Calculated properties

Within LDA, CrTi<sub>2</sub>HfN<sub>4</sub> [P2/m, monoclinic] (+0.8% (001) biaxial strain) is found to have a volume of 9 Å³/atom.

Within PBE, Pd<sub>2</sub>PtNi<sub>5</sub> [Cmmm, orthorhombic] (with the lattice vectors of Fe<sub>2</sub>PtNi<sub>5</sub>) is found to have a density of states within about 0.2 eV of the Fermi level of 1.458 states/eV per atom, a spin polarisation near the Fermi level of -67.62 % and a largest spin moment on one atom of 0.696 μB.